crystal; case; method; remark; result
inward diffusion of F at the Al(111) surface; 2.0 F atoms/nm², from its most stable site on the surface to that up to 2.15 Å deep; r2SCAN+rVV10 + harmonic transition-state theory on rescaled rev-vdW-DF2 geometries and vibrations; "not checked against measurements; has an imaginary mode, so a lower structure may lie near"; "base-10 logarithm of the rate constant in s⁻¹ at 200 °C -9.8; base-10 logarithm of the rate constant in s⁻¹ at 300 °C -6.0; base-10 logarithm of the rate constant in s⁻¹ at 400 °C -3.3"
p(2×1)-O/Mo(110) (0.5 ML, threefold hollow); "C atom (in CO; bonded to O, and to 2 Mo of the surface) of reacted tricarbonyl(1,3-cyclohexadiene)ruthenium (split into C8H8O2Ru (on Mo and O) and CO (on Mo)), areal coverage of 0.89 per square nanometer"; RPBE ΔSCF on r2SCAN+rVV10 geometries; "not checked against measurements; other products may be lower"; core-level C 1s binding-energy shift (relative to C bonded to O and Ru in gaseous Ru(chd)(CO)3, after adding the adsorbate-free surface's work function) -2.65 eV